Calculated properties

According to GGA-PBEsol, a substitutional P impurity at the Se site (next to 2 Hg and 2 Zn) in HgZn2SSe2 [#44] (sublattice concentration 1/10) has a substitution energy of 1.42 eV.
At the GGA-PBEsol level, Sc6Ni3PtCu6 [#174] shows an average volume per atom of 15.6 Å^3/atom.
According to HSE06+D3(BJ), a substitutional Cl impurity at the Se site (site 1 of 3) in ordered Hf0.5Ti0.5S1.25Se0.75 [#6] (sublattice concentration 1/6) has a substitution energy of -0.58 eV.
According to r²SCAN, YAg6Al4 [#187] has a density of states within about 0.4 eV of the Fermi energy of 0.323 states/eV per atom.
At the r²SCAN level, Pt substituting for Ir in UIrSi3 [I4mm] (1 in 5) shows a density of states within about 0.4 eV of the Fermi energy of 0.562 states/eV per atom, a spin polarisation of the electronic states near the Fermi level of 48.58 %, a net magnetic moment of the simulation cell (spin only) of 13.54 μ_B and a largest on-site spin moment of 2.413 μ_B.
At the MS1 level, Pd5ZnBi [#123] shows a computed energy gap of 0.00 eV.
According to DFT-LDA, YNbO4 [#141] (remark: doubtful: it includes the strain energy of another functional's geometry) has a formation energy of -3.54 eV/atom.
According to r²SCAN, Sc4AlAs3Se3 [#25] has a Debye temperature derived from elastic moduli of 176.0 K.
According to GGA-PBEsol, a substitutional Pt impurity at the Sn site in Ti3Sn [#221] (dopant: Pt, 11.1%) has a density of states within about 0.4 eV of the Fermi energy of 1.383 states/eV per atom.
At the HSE level, a substitutional Te impurity at the Ge site (site 2 of 2) in GeS2 [#43] (sublattice concentration 1/12) shows an average distance from the dopant site to its 4 nearest neighbors of 2.483 Å and a change in average atomic volume of 8.201 %.
At the r²SCAN level, a substitutional Sb impurity at the Ti site in a sheet of ordered Hf0.25Zr0.25Ti0.5S2 (sublattice concentration 1/6) shows a cell length a of 3.582 Å, a unit cell dimension b of 12.41 Å, a thickness t measured between outermost atomic centres of 3.049 Å, an average distance from the dopant site to its 6 nearest neighbors of 2.572 Å and an areal strain based on area per atom of 1.486 %.
According to DFT-LDA, a neutral Au antisite on the U site in UAuCu4 [#216] (vs. pure elements, 24 atoms/cell) (remark: not the ground state) has a formation enthalpy of 0.32 eV.
According to r²SCAN, a (110)-oriented AuCd-type MoPt surface (5.8 Å slab) has a surface energy of 2.89 J m-2.
At the HSE level, a (110)-oriented L21 ZrCu2In surface (4.5 Å slab) shows a computed energy gap of 0.00 eV.
At the DFT-LDA level, Cs6K4AgAuBi4 [#12] (remark: doubtful: it includes the strain energy of another functional's geometry) shows a formation energy of -0.44 eV/atom.
At the HSE level, a (010)-oriented Mg2Ta2O7 surface [#2] (10.3 Å slab) shows an average distance from each atom to its closest neighbor of 1.908 Å, a separation of the film's two opposite outermost atomic planes of 9.128 Å and a minimum nearest-neighbour distance of 1.825 Å.